DFT results

Crystal & Space group & System & Functional & Remark & Result \\
\hline
C7H4Cl2O & P21 & - & r²SCAN+D3(BJ) & - & calculated minimum direct band gap 2.904 eV \\
LiCaH$_3$ & Pm$\bar{3}$m, no. 221 & - & PET-OMat-S+D3(BJ) (machine-learned potential) & - & longitudinal acoustic velocity (polycrystalline average) 8.459 km/s; transverse acoustic velocity v$_T$ in polycrystalline form 5.725 km/s; Debye temperature Θ$_D$ from the average sound velocity 896.5 K \\
Ni$_3$AgSn$_2$Sb & Cm, no. 8 & - & DFT (PBEsol) & - & DOS within ~0.2 eV of E$_F$ 0.462 states/eV per atom; Hill shear modulus 41.73 GPa; VRH Young's modulus 111.8 GPa; Hill-averaged Poisson ratio 0.339; longitudinal acoustic velocity (polycrystalline average) 4.355 km/s; transverse acoustic velocity v$_T$ in polycrystalline form 2.149 km/s \\
orthorhombic Hg1 In1 La1 S3 & Cmcm & -0.5% strain applied along the [100] axis & DFT (r2SCAN) & - & unit-cell parameter a 4.257 Å; b-axis length 14.84 Å; unit-cell parameter c 10.76 Å; density 5.380 g/cm^3; mean distance to the closest neighbouring atom 2.590 Å; shortest In–X distance (X in the first shell) 2.760 Å \\
Ti$_6$NbAl$_5$ & P2/m, no. 10 & P = 4 GPa & DFT (r2SCAN) & - & volume per atom 15.8 Å³ per atom \\
TaTi2SiC4 & P3m1 & -1.5% biaxial strain in the (10-10) plane & DFT (LDA) & - & DOS within ~0.2 eV of E$_F$ 0.289 states/eV per atom \\
Ta3N5 & Cmcm & +0.5% biaxial strain in the (100) plane & hybrid DFT (HSE06) & - & calculated minimum direct band gap 2.451 eV \\
LaCdPb & P6$_3$mc, no. 186 & - & OFR2 & - & volume per atom 27.9 Å³ per atom \\
ordered CoNiGe$_{0.5}$Si$_{0.5}$ & P4mm, no. 99 & keeping the Pt$_2$Ni$_2$GeSi lattice & DFT (r2SCAN) & - & DOS within ~0.2 eV of E$_F$ 0.281 states/eV per atom; spin polarisation of the electronic states near the Fermi level -15.30 %; Hill shear modulus 45.60 GPa; VRH Young's modulus 118.6 GPa; elastic tensor component C$_{11}$ 125.7 GPa; elastic tensor component C$_{12}$ 74.65 GPa \\
TaPtS$_4$ & P2/m, no. 10 & P = 0.5 GPa & vdW-DF-cx & - & DOS within ~0.2 eV of E$_F$ 0.537 states/eV per atom \\
C8H18N2Te4 & C2/m & - & rVV10 & - & ΔE$_f$ 0.01 eV per atom \\
Y2PdMn3Sn4 & P-4m2 & on the lattice of Y2PdMn3Ga4 & hybrid DFT (HSE06) & - & magnetic moment per atom 1.24 Bohr magnetons per atom \\
Ni$_3$AgCuGa$_3$ & Pmm2, no. 25 & - & DFT (PBEsol) & - & volume per atom 12.8 Å³ per atom \\
Pt$_2$Ge$_3$ & P$\bar{3}$m1, no. 164 & - & DFT (PBEsol) & without LO-TO splitting & top zone-centre optical mode 200 cm^-1 \\
Rb$_5$AgO$_2$Se & P4/mmm, no. 123 & - & DFT (PBEsol) & - & calculated E$_g$ 1.31 eV \\
Sr$_3$MnN$_3$ & Cmcm, no. 63 & - & DFT (PBEsol) & - & magnetic moment per atom 0.00 Bohr magnetons per atom \\
BaCuTiH$_6$ & F$\bar{4}$3m, no. 216 & - & DFT (PBEsol) & - & volume per atom 12.0 Å³ per atom \\
SrCu & R$\bar{3}$m, no. 166 & (0001)-plane biaxial strain: +1.5% & PET-OMat-S (machine-learned potential) & - & volume per atom 31.6 Å³ per atom \\
PbSnMgTe$_3$ & C2/m, no. 12 & C2 configuration, 57% heteroatomic pairs & M11 & doubtful: a label or description may not fit the structure that was computed & median of the optical transition energies 6.829 eV \\
CsLaSTe & R3m, no. 160 & (0001)-plane biaxial strain: -3.6% & DFT (r2SCAN) & - & strain energy 20.88 meV atom⁻¹; average in-plane normal stress (+ tensile, − compressive) -2.505 GPa \\
Mg$_2$Ga$_2$O$_2$Se$_3$ & P$\bar{3}$m1, no. 164 & - & optPBE-vdW & - & Hill shear modulus 12.93 GPa; VRH Young's modulus 35.00 GPa; elastic tensor component C$_{11}$ 83.23 GPa; elastic tensor component C$_{12}$ 57.44 GPa; elastic tensor component C$_{13}$ 13.21 GPa; elastic tensor component C$_{33}$ 53.31 GPa \\
Pd$_2$PtNiSi$_4$ & Amm2, no. 38 & - & PET-OMat-S (machine-learned potential) & - & Hill shear modulus 50.25 GPa; VRH Young's modulus 136.2 GPa; Hill-averaged Poisson ratio 0.356; longitudinal acoustic velocity (polycrystalline average) 5.085 km/s; transverse acoustic velocity v$_T$ in polycrystalline form 2.407 km/s; Debye temperature Θ$_D$ from the average sound velocity 335.7 K \\
TaGeNi12Ga2 & I4/mmm & -4.5% biaxial strain in the (001) plane, other dimensions held & DFT (PBEsol) & - & calculated E$_g$ 0.00 eV \\
Mo2VReS8 & Imm2 & +2.4% biaxial strain in the (010) plane, other dimensions held & rev-vdW-DF2 & - & strain energy 16.02 meV atom⁻¹; average in-plane normal stress (+ tensile, − compressive) 6.011 GPa \\